Simulation summary

r2SCAN run on AgNi5Te8 in I-4m2, neutral Ni vacancy (4-fold site), 28-atom cell finished: mean outward shift of the defect site's first shell of neighbours = 0.124 Å, largest shift of a host atom = 0.126 Å
r2SCAN run on RuCoAl2 in Pmm2, neutral Ru-on-Co antisite (next to 8 Al, 4 Co and 2 Ru), 24-atom cell finished: mean outward shift of the defect site's first shell of neighbours = 0.019 Å, largest shift of a host atom = 0.033 Å
r2SCAN run on TiMo7 in P2/m, neutral Mo vacancy (site 1 of 4), 32-atom cell finished: mean outward shift of the defect site's first shell of neighbours = -0.027 Å, largest shift of a host atom = 0.095 Å
r2SCAN run on ordered CdS₀.₁₂₅Se₀.₁₂₅Te₀.₇₅ in Cm, V_Te (q = 0) (site 5 of 6), 32-atom cell finished: mean outward shift of the defect site's first shell of neighbours = -0.352 Å, largest shift of a host atom = 0.852 Å
r2SCAN run on Hf₂Zr₄CN₅ in Pmmm, C_N (q = 0) (site 2 of 3), 48-atom cell finished: mean outward shift of the defect site's first shell of neighbours = -0.016 Å, largest shift of a host atom = 0.025 Å
r2SCAN run on ordered Cs₀.₅K₀.₅InI₂ in P2/m, K_In (q = 0) (site 2 of 2), 32-atom cell finished: mean outward shift of the defect site's first shell of neighbours = 0.004 Å, largest shift of a host atom = 0.010 Å
r2SCAN run on ordered GaAs₀.₁₂₅Sb₀.₈₇₅ in Amm2, V_Ga (q = 0) (site 2 of 5), 32-atom cell finished: mean outward shift of the defect site's first shell of neighbours = -0.279 Å, largest shift of a host atom = 0.292 Å
r2SCAN run on YAg₅Al₇ in C2, V_Al (q = 0) (next to 4 Ag and 6 Al), 26-atom cell finished: mean outward shift of the defect site's first shell of neighbours = -0.059 Å, largest shift of a host atom = 0.105 Å
r²SCAN+rVV10 run on NbMoSe2Te2 in P-6m2, neutral Mo-on-Te antisite, 24-atom cell finished: mean outward shift of the defect site's first shell of neighbours = -0.186 Å, largest shift of a host atom = 0.187 Å
r2SCAN run on Ba₃Fe₃Si₂TaO₁₄ in P321, Ta_Fe (q = 0), 46-atom cell (remark: not the ground state) finished: mean outward shift of the defect site's first shell of neighbours = -0.006 Å, largest shift of a host atom = 0.720 Å
r2SCAN run on Ba2ZnWO6 in Fm-3m, neutral Zn-on-Ba antisite, 30-atom cell finished: mean outward shift of the defect site's first shell of neighbours = -0.012 Å, largest shift of a host atom = 0.654 Å
r2SCAN run on Zn₃Al₂Zr₃N₈ in Cm, V_Zr (q = 0) (site 2 of 2), 32-atom cell finished: mean outward shift of the defect site's first shell of neighbours = 0.244 Å, largest shift of a host atom = 0.569 Å